First-principles data

When Ge4Si5Sn3 in #1 is calculated with r²SCAN, the N(E) within ~0.4 eV of E_F is 0.080 states/eV per atom.
We ran r2SCAN+SOC on an In_Mg center in CaMg2Pt in #62 (1 in 16) and found that its N(E) within ~0.4 eV of E_F is 0.445 states/eV per atom.